According to transition-state theory on optB88-vdW//r²SCAN+rVV10, tricarbonyl(trimethylenemethane)ruthenium adsorbed on a full inhibitor layer of 3-hexyne (bound by hexyne → C6H9* + ½ H2; 3.3 per nm²) on pristine Mo(110) (A = 1.54 nm² per cell) (remark: not checked against measurements; with estimated vibrations) has a common logarithm of k_des in s⁻¹ for the molecularly adsorbed species leaving intact at 150 °C of 11.5 and a common logarithm of k_des in s⁻¹ for the molecularly adsorbed species leaving intact at 250 °C of 12.7.